According to DFT (PBE), Ga₄C in P-43m has a formation enthalpy of 0.5 eV per atom.